DFT results

Q: What does DFT-r2SCAN give for CrFeRu2 (space group Amm2, #38)?
A: The magnetization M is 0.00 μB/atom.

Q: What does r²SCAN+rVV10 give for Rb4(O2)Br3 (space group C2/c)?
A: The convex hull distance ΔE_hull is 42 meV atom⁻¹, the energy of cohesion is 3.11 eV/atom and the calculated density is 3.39 g/cm3.